First-principles data

Formula; Space group; System; Functional; Remark; Result
NbPd; P4/mmm; (110) surface, 11.8 Å film; HSE06; -; calculated band gap 0.0 eV
Si2CGe; Fmm2; (110) surface, 4.9 Å film; TASK; -; ionization energy 5.0 eV
Mg2CdZn5O8; P3m1; neutral Zn-on-Mg antisite defect (Zn_Mg) (site 1 of 2), supercell of 48 atoms; B3PW91; -; "calculated widest gap near the Fermi level 2.103 eV; calculated gap between filled and empty levels 2.103 eV"
Hf2IrPd; C2/m; -; PBEsol; -; volume 18 Å³/atom
CuSnBi; F-43m; neutral Bi-on-Cu antisite defect (Bi_Cu), supercell of 24 atoms; WC; -; calculated gap between filled and empty levels 0.000 eV
MgAu5Cu4; P4/mmm; (101) face, film 12.4 angstroms in thickness; r2SCAN+SOC; doubtful: it includes the strain energy of another functional's geometry; surface energy 1.4 J/m2
Ru7Ge2Si5; P4/mmm; Al substituting for Si (site 2 of 3), 10% Al; PBEsol; -; density of states within about 0.4 eV of the Fermi level 0.180 states/eV per atom
Hf4MoGe3; I4/mcm; -; PBEsol; -; energy of formation -0.7 eV/atom
RbNiBr3; P63/mmc; (10-10) face, film 18.8 angstroms in thickness; PBEsol; not the ground state; net moment 0.4 μB/atom
Fr2MgH4; I4/mmm; neutral H vacancy (5-fold site), 63-atom cell; HSE06; -; "calculated widest gap near the Fermi level 2.422 eV; calculated gap between filled and empty levels 1.158 eV; net spin moment of the cell 1 μB; largest spin moment on one atom 0.023 μB"
HfCu2; I4/mmm; -; r²SCAN; -; "lattice constant a 3.257 Å; lattice constant c 8.362 Å"
Ag2Cu2TeO6; C2/m; (010) face, film 4.4 angstroms in thickness; PBEsol; not the ground state; net moment 0.2 μB/atom
RuCo4Ni; Amm2; (010) face, film 6.3 angstroms in thickness; r²SCAN; -; "density of states within about 0.2 eV of the Fermi level 0.788 states/eV per atom; spin polarisation near the Fermi level -53.87 %; largest spin moment on one atom 2.181 μB"
In5Te2Se2S; R3m; -; r2SCAN+D4+SOC; -; density of states within about 0.4 eV of the Fermi level 0.370 states/eV per atom
MnNiSe3; R-3; -; PBEsol; -; "lattice constant a 6.152 Å; lattice constant c 15.76 Å; density 6.761 g/cm³; mean distance to the nearest neighbour 2.391 Å; shortest distance between two atoms 2.382 Å"
HfCo6Zn5; -; (010)-oriented film, ~12 Å thick ({110} of the parent cubic lattice), outermost Zn replaced by Li; r²SCAN; doubtful: the run may have ended in a false, metastable or unconverged electronic or spin state; work function 3.3 eV
Ba3Sr3As4P2; P-62m; La-on-Ba substitution (La_Ba), 1-in-9 replacement; HSE06; -; "calculated widest gap near the Fermi level 0.738 eV; calculated gap between filled and empty levels 0.000 eV"
CaPdIn; P31m; Pt-on-Pd substitution (Pt_Pd) (next to 3 Ca and 6 In), 1-in-9 replacement; r²SCAN; -; density of states within about 0.4 eV of the Fermi level 0.461 states/eV per atom
Y2SiS; I41/amd; neutral vacancy on the S sublattice (V_S), 32-atom simulation cell, with respect to the elemental phases; r²SCAN; -; defect formation energy 5.2 eV
Mg2ScSn3; -; (100) film, about 9 Å thick ({110} on the underlying tetragonal axes), with In for the outermost Mg; r²SCAN; -; density of states within about 0.2 eV of the Fermi level 0.489 states/eV per atom
Ag4Zn; C2/m; -; AM05; -; density of states within about 0.2 eV of the Fermi level 0.260 states/eV per atom
BaRhIrSn2; I-4m2; Sr-on-Ba substitution (Sr_Ba), 1-in-5 replacement; r²SCAN; -; substitution energy 0.1 eV
YWC2; Pnma; (110) face, film 5.8 angstroms in thickness; r²SCAN; -; work function 3.7 eV
Pb4SnS4Se; C2/m; neutral native Sn interstitial (Sn_i), 30-atom simulation cell, with respect to the elemental phases; LDA; doubtful: it includes the strain energy of another functional's geometry; defect formation energy 2.2 eV